First-principles data

We ran DD-r²SCAN + one-dimensional multiphonon theory with HSE06 coupling on a vacancy of Si next to interstitial O in diamond cubic Si in Fd-3m (net spin 0 μB at charge 0 and 1 μB at charge -1) (remark: such values missed their lab check badly, and real capture can be far faster) and found that its direct multiphonon capture cross-section at 300 K (electron capture at charge 0) is 1.3e-15 cm².
When cobalt substituting for gallium in wurtzite GaN in P63mc, No. 186 (net magnetization 4 μB (q = 0), 3 μB (q = -1)) is calculated with DD-r²SCAN + one-dimensional multiphonon theory with HSE06 coupling (remark: other routes probably dominate; depends on where the coupling is taken; such values missed their lab check badly, and real capture can be far faster), the direct multiphonon capture cross-section at 300 K (electron capture at charge 0) is 3.1e-24 cm².
When a vacant oxygen site paired with antisite gallium on the zinc sublattice in InGaZnO4 in P2/m, No. 10 (with an ordered cation distribution, O site with local environment 2 Ga + 2 Zn, mean neighbour distance 1.99 Å, net spin moment 1 μB when the charge is +2 and 0 μB when it is +1, in a metastable geometry when it is +2) is calculated with DD-r²SCAN + one-dimensional multiphonon theory with HSE06 coupling (remark: one charge is never the lowest (negative U); the pair isn't bound at some charges; near or past the s-wave limit, so it only shows fast capture; such values missed their lab check badly, and real capture can be far faster), the direct multiphonon capture cross-section at 300 K (electron capture at charge +2) is 3.7e-13 cm².
We ran HISS + one-dimensional multiphonon theory with HSE06 coupling on lithium substituting for indium in ZB InP (net magnetization 1 μB (q = -1), 0 μB (q = -2)) (remark: from an extrapolated curve; near or past the s-wave limit, so it only shows fast capture; such values missed their lab check badly, and real capture can be far faster) and found that its direct multiphonon capture cross-section at 300 K (hole capture at charge -2) is 2.3e-12 cm².
We ran HSE06 + one-dimensional multiphonon theory on an interstitial rhodium atom in m-HfO2 (net magnetization 0 μB (q = +3), 1 μB (q = +2)) (remark: a lower electronic state was found; the host also self-traps holes; the repulsion is overstated; depends on where the coupling is taken; such values missed their lab check badly, and real capture can be far faster) and found that its direct multiphonon capture cross-section at 300 K (hole capture at charge +2) is 2.8e-22 cm², its direct multiphonon capture cross-section at 150 K (hole capture at charge +2) is 7.4e-24 cm², its direct multiphonon capture cross-section at 450 K (hole capture at charge +2) is 1.5e-21 cm², its direct multiphonon capture coefficient at 300 K (hole capture at charge +2) is 1.9e-15 cm³/s and its activation energy of the capture cross-section near 300 K (hole capture at charge +2) is 0.12 eV.
We ran r²SCAN + one-dimensional multiphonon theory with HSE06 coupling on bismuth substituting for silicon in beta-Si3N4 in P63/m, No. 176 (M_tot = 1 μ_B at q = 0, M_tot = 0 μ_B at q = -1, metastable state at q = 0) (remark: it has rearranged away from the named sites; one charge is never the lowest (negative U); from an extrapolated curve; other routes probably dominate; near or past the s-wave limit, so it only shows fast capture; such values missed their lab check badly, and real capture can be far faster) and found that its direct multiphonon capture cross-section at 300 K (hole capture at charge -1) is 4.2e-14 cm².
When platinum substituting for silicon in quartz (SiO2) in P3221, No. 154 (net magnetization 2 μB (q = 0), 1 μB (q = -1)) is calculated with r²SCAN + one-dimensional multiphonon theory with HSE06 coupling (remark: one vibration describes it poorly; other routes probably dominate; such values missed their lab check badly, and real capture can be far faster), the direct multiphonon capture cross-section at 300 K (hole capture at charge -1) is 1.2e-21 cm².
When interstitial Ag in 4H-SiC in P63mc (net spin 1 μB at charge +2 and 0 μB at charge +1, in a metastable form at charge +1) is calculated with r²SCAN + one-dimensional multiphonon theory with HSE06 coupling (remark: such values missed their lab check badly, and real capture can be far faster), the direct multiphonon capture cross-section at 300 K (hole capture at charge +1) is 1.9e-17 cm².
When osmium substituting for zirconium in monoclinic ZrO2 in P21/c, No. 14 (net magnetization 2 μB (q = +2), 3 μB (q = +1)) is calculated with r²SCAN + one-dimensional multiphonon theory with HSE06 coupling (remark: a lower electronic state was found; the carrier changes its orbital on the way; the host also self-traps holes; from an extrapolated curve; such values missed their lab check badly, and real capture can be far faster), the direct multiphonon capture cross-section at 300 K (hole capture at charge +1) is 4.8e-18 cm².
We ran HSE06 + one-dimensional multiphonon theory on iron substituting for gallium in monoclinic Ga2O3 (on Ga bonded to 6 O at 2.00 Å on average, magnetization 4 μB per cell at charge +1 and 5 μB per cell at charge 0) (remark: the spin is unsure; the host also self-traps holes; from an extrapolated curve; such values missed their lab check badly, and real capture can be far faster) and found that its direct multiphonon capture cross-section at 300 K (hole capture at charge 0) is 1.1e-15 cm², its direct multiphonon capture cross-section at 150 K (hole capture at charge 0) is 1.4e-15 cm², its direct multiphonon capture cross-section at 450 K (hole capture at charge 0) is 8.9e-16 cm², its direct multiphonon capture coefficient at 300 K (hole capture at charge 0) is 6.4e-09 cm³/s and its activation energy of the capture cross-section near 300 K (hole capture at charge 0) is -0.01 eV.
When cobalt substituting for hafnium in ordered Hf0.5Zr0.5O2 in Pc, No. 7 (M_tot = 4 μ_B at q = +1, M_tot = 5 μ_B at q = 0, metastable state at q = +1) is calculated with DD-r²SCAN + one-dimensional multiphonon theory with HSE06 coupling (remark: the same atoms are lower as another defect; may be a broken-symmetry spin state; the host also self-traps holes; from an extrapolated curve; near or past the s-wave limit, so it only shows fast capture; such values missed their lab check badly, and real capture can be far faster), the direct multiphonon capture cross-section at 300 K (hole capture at charge 0) is 3.6e-14 cm².
When a vacant germanium site in zincblende Si0.5Ge0.5 in F-43m, No. 216 (ordered alloy, total magnetic moment 1 μB for q = -1 and 2 μB for q = -2) is calculated with r²SCAN + one-dimensional multiphonon theory with HSE06 coupling (remark: the same atoms are lower as another defect; the spin is unsure; the carrier changes its orbital on the way; from an extrapolated curve; other routes probably dominate; such values missed their lab check badly, and real capture can be far faster), the direct multiphonon capture cross-section at 300 K (hole capture at charge -2) is 5e-20 cm².
When the bismuth–vacancy pair in diamond-cubic Ge (net magnetization 2 μB (q = -1), 1 μB (q = -2)) is calculated with r²SCAN + one-dimensional multiphonon theory with HSE06 coupling (remark: the spin is unsure; depends on the cell's size; from an extrapolated curve; such values missed their lab check badly, and real capture can be far faster), the direct multiphonon capture cross-section at 300 K (electron capture at charge -1) is 6.5e-19 cm².
We ran HISS + one-dimensional multiphonon theory with HSE06 coupling on silver substituting for titanium in rutile TiO2 (M_tot = 0 μ_B at q = -1, M_tot = 1 μ_B at q = -2, metastable state at q = -2) (remark: the spin is unsure; a lower electronic state was found; depends on the cell's size; depends on where the coupling is taken; such values missed their lab check badly, and real capture can be far faster) and found that its direct multiphonon capture cross-section at 300 K (electron capture at charge -1) is 1e-19 cm².
When cadmium substituting for aluminum in alpha-Al2O3 in R-3c, No. 167 (net magnetization 1 μB (q = 0), 0 μB (q = -1)) is calculated with HSE06 + one-dimensional multiphonon theory (remark: the carrier changes its orbital on the way; from an extrapolated curve; other routes probably dominate; depends on where the coupling is taken; such values missed their lab check badly, and real capture can be far faster), the direct multiphonon capture cross-section at 300 K (hole capture at charge -1) is 7.9e-15 cm², the direct multiphonon capture cross-section at 150 K (hole capture at charge -1) is 1.3e-14 cm², the direct multiphonon capture cross-section at 450 K (hole capture at charge -1) is 6.4e-15 cm², the direct multiphonon capture coefficient at 300 K (hole capture at charge -1) is 6.3e-08 cm³/s and the activation energy of the capture cross-section near 300 K (hole capture at charge -1) is -0.02 eV.
When platinum substituting for gallium in cubic GaAs (net magnetization 2 μB (q = +1), 3 μB (q = 0)) is calculated with r²SCAN + one-dimensional multiphonon theory with HSE06 coupling (remark: the spin is unsure; from an extrapolated curve; such values missed their lab check badly, and real capture can be far faster), the direct multiphonon capture cross-section at 300 K (hole capture at charge 0) is 1.8e-14 cm².